Calculated properties

compound, space group, theory, result, observed
Pd5TlAs, P4/mmm, GGA-PBE, crystal density 11.36 g/cm3; ΔE vs. competing phases -46 meV atom⁻¹; cohesive energy of the solid 3.70 eV per atom; electronic density of states at the Fermi level N(E_F) 0.16 per eV per atom, -
MgTiTeO6, P42nm, r²SCAN, crystal density 5.05 g/cm3; ΔE vs. competing phases -18 meV atom⁻¹; cohesive energy of the solid 5.17 eV per atom, -
YNiTe, P4/nmm, GGA-PBE, crystal density 6.44 g/cm3; cohesive energy of the solid 4.36 eV per atom; electronic density of states at the Fermi level N(E_F) 0.50 per eV per atom, -
monoclinic NaCuFe2Se3S, Cm, r²SCAN, crystal density 4.05 g/cm3; ΔE vs. competing phases 19 meV atom⁻¹; cohesive energy of the solid 3.71 eV per atom, -
monoclinic K2Mn3S4, P2/c, r2SCAN+rVV10, crystal density 3.00 g/cm3; ΔE vs. competing phases -50 meV atom⁻¹; cohesive energy of the solid 4.02 eV per atom, "K2Mn3S4 (orthorhombic): density = 2.85 g/cm³ (single crystal, pycnometry)"
tetragonal CoGa2S4, I-4, r²SCAN, crystal density 3.75 g/cm3; ΔE vs. competing phases -27 meV atom⁻¹; cohesive energy of the solid 3.92 eV per atom, -
orthorhombic Cr3O7, Immm, r2SCAN+U, crystal density 4.15 g/cm3; ΔE vs. competing phases 135 meV atom⁻¹; electronic density of states at the Fermi level N(E_F) 0.23 per eV per atom, -
tetragonal LiCa3, P4/mmm, r²SCAN, crystal density 1.40 g/cm3; cohesive energy of the solid 1.95 eV per atom; electronic density of states at the Fermi level N(E_F) 1.06 per eV per atom, -
hexagonal Rb2C14(CO3), P-6, r2SCAN+rVV10, crystal density 2.84 g/cm3; ΔE vs. competing phases 58 meV atom⁻¹; cohesive energy of the solid 6.81 eV per atom; electronic density of states at the Fermi level N(E_F) 0.10 per eV per atom, -
BeSiN2, P-4m2, r²SCAN, crystal density 3.27 g/cm3; ΔE vs. competing phases 9 meV atom⁻¹; cohesive energy of the solid 5.90 eV per atom, "BeSiN2 (wurtzite, P63mc): density = 3.12 g/cm³ (pycnometric)"
cubic Tl2RaO4, Fd-3m, r²SCAN, crystal density 9.14 g/cm3; ΔE vs. competing phases 57 meV atom⁻¹; cohesive energy of the solid 3.74 eV per atom, -
orthorhombic Hf2Zr4BeGa3, Amm2, r²SCAN, crystal density 8.12 g/cm3; ΔE vs. competing phases 26 meV atom⁻¹; cohesive energy of the solid 5.24 eV per atom; electronic density of states at the Fermi level N(E_F) 0.65 per eV per atom, -
cubic La2CrReN6, Fm-3m, GGA-PBEsol, crystal density 8.68 g/cm3; electronic density of states at the Fermi level N(E_F) 0.45 per eV per atom, -
Zr2W3B14, P-6m2, r²SCAN, crystal density 8.60 g/cm3; ΔE vs. competing phases 72 meV atom⁻¹; cohesive energy of the solid 6.88 eV per atom; electronic density of states at the Fermi level N(E_F) 0.17 per eV per atom, -
tetragonal RbLi2AsS4, I-42m, r2SCAN+rVV10, crystal density 2.72 g/cm3; ΔE vs. competing phases -1 meV atom⁻¹; cohesive energy of the solid 3.42 eV per atom, -
monoclinic Ba2VO3F3, Cm, GGA-PBEsol, crystal density 5.48 g/cm3, -
CaAuIn2, Cmcm, GGA-PBE, crystal density 7.94 g/cm3; ΔE vs. competing phases -23 meV atom⁻¹; cohesive energy of the solid 2.93 eV per atom; electronic density of states at the Fermi level N(E_F) 0.30 per eV per atom, -
tetragonal AgHgTeCl, P4/nmm, r2SCAN+rVV10, crystal density 6.43 g/cm3; ΔE vs. competing phases 126 meV atom⁻¹; cohesive energy of the solid 2.26 eV per atom, -
tetragonal La3CrN5, I4/mcm, r²SCAN, crystal density 6.74 g/cm3; ΔE vs. competing phases -11 meV atom⁻¹; cohesive energy of the solid 5.76 eV per atom, -
NiReO4, P21/c, r²SCAN, crystal density 8.14 g/cm3; ΔE vs. competing phases 60 meV atom⁻¹; cohesive energy of the solid 5.44 eV per atom; electronic density of states at the Fermi level N(E_F) 0.30 per eV per atom, -
TaMoN, P4/nmm, r²SCAN, crystal density 13.06 g/cm3; ΔE vs. competing phases 16 meV atom⁻¹; electronic density of states at the Fermi level N(E_F) 0.236 per eV per atom, -
hexagonal AuIn2, P63/mmc, GGA-PBE, crystal density 8.84 g/cm3; ΔE vs. competing phases 195 meV atom⁻¹; cohesive energy of the solid 2.61 eV per atom; electronic density of states at the Fermi level N(E_F) 0.25 per eV per atom, AuIn2 (Fm-3m): density = 10.3 g/cm³
tetragonal CsFeF3, I4/mcm, r2SCAN+U, crystal density 5.19 g/cm3; ΔE vs. competing phases 10 meV atom⁻¹, -
tetragonal Mn2RuP2, P42/nmc, GGA-PBE, crystal density 6.92 g/cm3; ΔE vs. competing phases 76 meV atom⁻¹; cohesive energy of the solid 4.78 eV per atom; electronic density of states at the Fermi level N(E_F) 0.67 per eV per atom, -